{"formula": "MnCdPI (11-20) surface", "sg": "P3m1", "case": "7.8 Å film", "xc": "PBE", "remark": "doubtful: the cells may differ in a second way, such as a distortion that only some of them made, so their differences needn't come from the stated change", "work function [eV]": 4.71}
{"formula": "PbSiC2", "sg": "R3m", "case": "(11-20) surface, 5.1 Å film", "xc": "PBE", "work function [eV]": 4.70}